According to DFT (PBEsol), zinc diffusion along the coincidence-site-lattice interface between iridium (111) and titanium-terminated TiN(111) (16:13 coincidence cell, rotation angle 13.9°, TiN strained by 0.8% and 0.8%) (remark: the same calculation in r2SCAN missed its lab check; an idealized interface; metastable, as the host can rebuild around the defect) has a ΔE_seg (reference: most stable solute site in bulk Ir, negative = segregation favored) of -0.18 eV.
At the DFT (PBEsol) level, W diffusion along the coincidence interface of Ir(111) with Si-terminated 3C-SiC(111) (matched at 4:3 surface cells, rotated by 30°, SiC strained by 1.9% and 1.9%) (remark: the same calculation in r2SCAN missed its lab check; an idealized interface) shows a ΔE_seg (reference: most stable solute site in bulk Ir, negative = segregation favored) of -0.07 eV.